DFT results

| Formula | Symmetry | Theory | Remark | Result |
|---|---|---|---|---|
| Rb2AuSb | Cmcm | r2SCAN + spin-orbit coupling | - | electronic band gap at the r2SCAN+SOC level 1.31 eV |
| KLiY$_2$Te$_4$ | Cmcm | r2SCAN+rVV10 | - | number of electrons in occupied 3p states per K atom 6.0; mean energy of the filled potassium 3p states measured from the valence band edge -13.56 eV; number of electrons in occupied 4d states per Y atom 1.8; number of electrons in occupied 5s states per Te atom 1.7; mean energy of the filled tellurium 5s states measured from the valence band edge -10.23 eV; number of electrons in occupied 5p states per Te atom 4.8 |
| TaNb6Mo | Cmmm | r2SCAN meta-GGA | - | principal EFG component V$_{zz}$ at the Ta site 1.99 ×10²¹ V/m²; asymmetry parameter of the electric field gradient at Ta 0.85; Ta NQCC (absolute value) 152 MHz; highest nuclear quadrupole resonance frequency of tantalum 30.1 MHz; principal EFG component V$_{zz}$ at the Mo site 0.68 ×10²¹ V/m²; asymmetry parameter of the electric field gradient at Mo 0.65 |
| AgScTe$_2$ | P-4m2 | r2SCAN+rVV10 | - | average volume per atom 31.2 Å3/atom |
| CaVMoO$_6$ | Cc | r2SCAN+U shifted to the HSE06 gap | - | calculated onset energy in excess of the band gap E$_g$ 0.05 eV; photon energy hν at the 10 per micron onset of direct absorption 4.78 eV; optical absorption coefficient for vertical transitions at a wavelength of 589 nm 0.00 per μm; η$_{max}$ of an ideal 0.5 μm thick solar cell (direct transitions only) 8.7 % |
| Au$_2$Bi | I4/mmm | r2SCAN meta-GGA | - | density of states at the Fermi energy including spin-orbit interaction 0.38 per eV per atom |
| Fe$_2$NbSn | Fm-3m | r2SCAN meta-GGA | - | small-sphere absorption in water over the 400–700 nm range 10 μm²/μm³; small-sphere absorption in water over the 700–1350 nm range 4.3 μm²/μm³ |
| Li$_2$NiSi$_3$ | P6$_3$/mmc | r2SCAN meta-GGA | - | Ni NQCC (absolute value) 8.90 MHz; highest nuclear quadrupole resonance frequency of nickel 4.45 MHz; principal EFG component V$_{zz}$ at the Si site -2.42 ×10²¹ V/m²; asymmetry parameter of the electric field gradient at Si 0.05 |
| Ba$_3$GaS$_4$Cl | Pnma | r2SCAN+rVV10 | - | principal EFG component V$_{zz}$ at the Ga site -2.72 ×10²¹ V/m²; asymmetry parameter of the electric field gradient at Ga 0.33; Ga NQCC (absolute value) 11.3 MHz; highest nuclear quadrupole resonance frequency of gallium 5.73 MHz; principal EFG component V$_{zz}$ at the Cl site 2.18 ×10²¹ V/m²; asymmetry parameter of the electric field gradient at Cl 0.94 |
| La4PtPS2 | P2/m | r2SCAN+rVV10 | metallic, and in good metals electrons carry most of the heat | ratio of bulk to shear moduli (K/G) 2.51; longitudinal wave speed c$_L$ 4.27 km/s; shear sound velocity 2.18 km/s; mean acoustic wave velocity 2.44 km/s; characteristic Debye temperature Θ 243 K; κ$_{min}$ 0.54 W/m-K |
| PaNp$_2$O$_6$ | Immm | r2SCAN meta-GGA | - | formation energy per atom -3.81 eV/atom |
| Ag$_3$S$_2$ | Fdd2 | r2SCAN meta-GGA | - | small-sphere absorption in water over the 400–700 nm range 14 μm²/μm³; small-sphere absorption in water over the 700–1350 nm range 11 μm²/μm³ |
| Ac$_2$WN$_4$ | C2/m | r2SCAN shifted to the HSE06 gap | - | photon energy hν at the 1 per micron onset of direct absorption 3.31 eV; calculated onset energy in excess of the band gap E$_g$ 0.67 eV; photon energy hν at the 10 per micron onset of direct absorption 3.70 eV; optical absorption coefficient for vertical transitions at a wavelength of 589 nm 0.00 per μm; η$_{max}$ of an ideal 0.5 μm thick solar cell (direct transitions only) 2.2 % |
| CaZrBi | P4/nmm | r2SCAN+rVV10 | - | average volume per atom 27.5 Å3/atom |
| NaLiHg$_2$Cl$_6$ | R-3 | HSE06 hybrid DFT | - | calculated E$_g$^dir 4.01 eV; calculated E$_g$^SOC 3.98 eV; calculated lowest direct energy gap with spin–orbit effects 3.98 eV |
| CuAgZn$_2$ | P4/mmm | r2SCAN meta-GGA | - | unscreened Drude plasma frequency ħω_p 9.64 eV; smallest principal Drude plasma energy ħω_p 9.53 eV; lowest-energy plasmon 9.79 eV; −Re(ε)/Im(ε) at a wavelength of 633 nm 1.2; total solar absorptance of an opaque surface 18 %; daylight transmittance of a 10 nm film 34 % |
| Hf$_2$Zn$_3$In$_3$ | Pmmm | r2SCAN meta-GGA | - | number of electrons in occupied 5p states per In atom 2.5; In 5p-band center vs. E$_F$ (occupied states) -3.70 eV |
| β-lithium gallate | - | r2SCAN meta-GGA | - | effective electron mass in the c direction 0.41 mₑ; m$_e$* along a 0.42 mₑ; b-axis electron effective mass 0.45 mₑ |
| LaAgC | C2/m | HSE06 hybrid DFT | - | calculated bandgap 0.00 eV |
| Ni2RhTe4 | P-1 | r2SCAN meta-GGA | - | formation energy per atom -0.29 eV/atom |
| Ag3SnSb | P21/m | r2SCAN meta-GGA | - | spectral reflectance R(λ) at 450 nm 66 %; spectral reflectance R(λ) at 550 nm 72 %; spectral reflectance R(λ) at 633 nm 73 %; spectral reflectance R(λ) at 650 nm 74 % |
| La3ONSe2 | C2/m | r2SCAN meta-GGA | - | ratio of bulk to shear moduli (K/G) 1.86; longitudinal wave speed c$_L$ 3.81 km/s; shear sound velocity 2.13 km/s; mean acoustic wave velocity 2.38 km/s; characteristic Debye temperature Θ 244 K; κ$_{min}$ 0.54 W/m-K |
| Cu(BF$_4$)F | C2/c | r2SCAN meta-GGA | - | shear modulus 12.1 GPa; elastic modulus (E) 31.0 GPa; Poisson's coefficient ν 0.28; crystal density 3.29 g/cm^3; bulk modulus B 21.8 GPa; A^U 3.3 |
| VPt$_6$Zn | P4/mmm | r2SCAN meta-GGA | - | Pt–Pt nearest-neighbor distance 2.73 Å; shortest V–Pt bond length 2.73 Å; shortest Pt–Zn bond length 2.75 Å |